DFT results

transition-state theory on r2SCAN+rVV10 (no better than guessing on published processes) run on adsorbate-free W(110) against non-crystalline Si3N4 with 4.3 NH2 and 4.3 NH per square nanometre, initial uptake of bis(diethylamino)silane after the inhibitor (dimethylamino)trimethylsilane (100 Pa; a full layer wherever it stays), precursor at 10 Pa (remark: this method missed its lab check on sticking probabilities; first steps on ideal surfaces, not a film's selectivity; one patch of a glass that a learned potential made; the slab has a lower form; this approach missed its lab check on selectivity; uptake on W(110) is rough) finished: log10 of the uptake rate on W(110) over that on Si3N4 (150 °C) = 9.5, log10 of the uptake rate on W(110) over that on Si3N4 (250 °C) = 7.7, log10 of the uptake rate on W(110) over that on Si3N4 (350 °C) = 6.4